We ran PBEsol on KAgBr<sub>2</sub> [Pmmn, #59] (superlattice period 2 + 2) and found that its calculated band gap is 1.92 eV.
When TiCo<sub>2</sub>P<sub>2</sub> [P-3m1, #164] is calculated with PBEsol+DMFT, the largest lasting moment of a d shell in the paramagnet is 0.158 μB, the largest instantaneous moment of a d shell is 1.607 μB and the mass enhancement of the quasiparticles is 1.259.
When Co3Ni3Pt2 [Pmmm] (1 + 1 superlattice) is calculated with LDA, the volume is 11.4 Å³/atom.
When TaVIr<sub>2</sub> [P4/mmm, #123] (superlattice period 1 + 1) is calculated with TPSS, the volume is 14.8 Å³/atom.
When AgAuP<sub>2</sub>O<sub>4</sub> [Pm, #6] (superlattice period 1 + 1) is calculated with r2SCAN+D3(BJ), the volume is 14.8 Å³/atom.
When Cu<sub>3</sub>FeS<sub>4</sub> [P-43m, #215] is calculated with SevenNet-l3i5 (machine-learned potential), the energy of formation is -0.28 eV/atom.
When Mn2Co4AlGe [P4/mmm] (1 + 1 superlattice) is calculated with MGGAC, the net moment is 1.14 μB/atom.
We ran LDA on Sc<sub>4</sub>Os<sub>3</sub>Ru<sub>3</sub>Co<sub>2</sub> [R-3m, #166] (superlattice period 1 + 1) and found that its net moment is 0.02 μB/atom.
When AISe [R-3m, #166] is calculated with PBEsol (remark: doubtful: the average over energy may be far from the value at the Fermi level itself, and can even change the other way), the density of states within about 0.4 eV of the Fermi level is 0.356 states/eV per atom.
When Sc<sub>2</sub>IrNi [Fm-3m, #225] is calculated with PBEsol, the density of states within about 0.4 eV of the Fermi level is 0.542 states/eV per atom.
We ran HSE06 on ordered Ga<sub>0.5</sub>Al<sub>0.25</sub>In<sub>0.25</sub>P<sub>0.25</sub>As<sub>0.75</sub> [Pm, #6] (superlattice period 1 + 1) and found that its mean distance from Al to its 4 nearest neighbours is 2.437 Å and its mean distance from In to its 4 nearest neighbours is 2.588 Å.
When ordered RhAl<sub>0.5</sub>Ga<sub>0.5</sub> [Fm-3m, #225] (superlattice period 1 + 1) is calculated with MS2, the density of states within about 0.4 eV of the Fermi level is 0.375 states/eV per atom.